Simulation summary

WC gives Mg2GeSiN4 (Pc) (remark: doubtful: it includes the strain energy of another functional's geometry) a ΔH$_{f}$ of -1.00 eV per atom. PBE+D2 gives the (11-20) surface of GaBNSb (P3m1) (8.6 Å film) (remark: doubtful: it includes the strain energy of another functional's geometry) a surface formation energy of 0.39 J/m^2. PET-OMat-S+D3(BJ) (machine-learned potential) predicts that a two-dimensional crystal of Td-IrTaTe$_{4}$ (2-layer-thick film) has a cleaving energy of 0.60 J/m^2. DFT (PBE) gives the neutral $\mathrm{F_{i}}$ defect in zinc-blende GeSi (F$\bar{4}$3m) (32-atom simulation cell, Ge-rich chemical potentials) (remark: doubtful: it includes the strain energy of another functional's geometry) an energy of formation of -0.99 eV. DFT (PBE) gives AlAs$_{3}$GaIn$_{2}$P (Pm) an In$_{3}$GaPAs$_{3}$–Al$_{3}$GaPAs$_{3}$ mixing energy (Pm endmembers as reference) of 7.068 meV atom⁻¹. PBE+D3(BJ) predicts that the neutral $\mathrm{Va_{I}}$ defect (next to 1 Cd and 1 Hg) in CdHg$_{3}$I$_{8}$ (P$\bar{4}$2m) (24 atoms per supercell) has a total spin moment per cell of 1 μ_B and a maximum local spin moment of 0.269 μ_B. r2SCAN meta-GGA gives Au substituting for Ir (next to 2 Ir, 2 Ni and 6 Si) in Ir2PtNiSi4 (Pm) (1 in 8) a N(E) within ~0.4 eV of E$_{F}$ of 0.224 states/eV per atom. r2SCAN meta-GGA predicts that the neutral $\mathrm{Va_{Zr}}$ defect in Ruddlesden–Popper Ba$_{3}$O$_{7}$Zr$_{2}$ (24 atoms per supercell) has a calculated largest E$_{g}$ near the Fermi energy of 2.576 eV and a calculated energy gap between occupied and unoccupied states of 0.000 eV. SevenNet-0 (machine-learned potential) gives Pd4Se5S3 (R3) an elastic Debye temperature θ$_{D}$ of 128.0 K. RPBE predicts that Co$_{5}$O$_{8}$Zn (F$\bar{4}$3m) has a m$_{e}$* of 0.52 m0. DFT (PBEsol) predicts that the (11$\bar{2}$0) face of AsBiSiZn (R3m) (4.2 Å slab) has a mean distance to the closest neighbouring atom of 2.393 Å, a height difference between the highest and lowest nuclei in the film of 2.720 Å and a shortest nearest-neighbor distance of 2.290 Å. DFT-LDA predicts that CsKH2F4 (I422) has a harmonic mean of the directional hole effective masses of 2.209 m0 and a highest Gamma-point phonon wavenumber of the calculated cell of 1744 cm-1. DFT (PBEsol) gives AsGa$_{2}$In$_{3}$P$_{4}$ (R3m) a ΔH$_{f}$ of -0.25 eV per atom. DFT (PBEsol) gives GaInSb$_{2}$ (P3m1) a lattice parameter a of 4.454 Å, a c of 7.351 Å, a mass density of 5.628 g/cm3, a mean distance to the closest neighbouring atom of 2.698 Å and a shortest nearest-neighbor distance of 2.658 Å. DFT (PBEsol) gives HfMoAs4 (Cm) a volume per atom of 17.9 Å3/atom. DFT (PBEsol) gives the $\mathrm{P_{N}}$ defect in HfN$_{2}$Ta (P$\bar{6}$m2) (1 out of 18) a substitution energy of 3.92 eV.